DFT results

beta-Si3N4 [P63/m], B on Si's site next to O on N's site, charge 0, Cs symmetry; PBEsol at r2SCAN's lattice; average distance between the defect B atom and 3 neighboring N atoms 1.492 Å; average distance between the defect O atom and 2 neighboring Si atoms 1.656 Å
wurtzite AlN [P6₃mc], defect pair of B substituting for Al and O substituting for N, charge +1, Cs symmetry; RPBE at r2SCAN's lattice; average distance between the defect B atom and 3 neighboring N atoms 1.532 Å; average distance between the defect O atom and 3 neighboring Al atoms 1.845 Å